First-principles data

Crystal	Symmetry	Functional	Average volume per atom [Å³/atom]
Ag3ClBr2	No. 164	SevenNet-0 (machine-learned potential)	24
K2CdZnAs2	No. 187	PBEsol	28
Hg2SSe	No. 156	r2SCAN	28
NbNi9Ga2	No. 123	PET-OMat-S (machine-learned potential)	12